DFT results

When Mg2AsN3 in Cmc21, No. 36 is calculated with DFT-r2SCAN, the bulk modulus is 141 GPa.
When a Ca3AlAs3(100) slab in Pnma, No. 62 is calculated with the study of adsorption in HSE06 (starting from r2SCAN's structures), the ΔE_ads(CO) at the HSE06 level is -0.32 eV.